{"compound": "CoAg2Al", "space_group": "P3m1", "method": "r2SCAN meta-GGA", "remark": "doubtful", "largest spin moment on one atom [μB]": 1.546}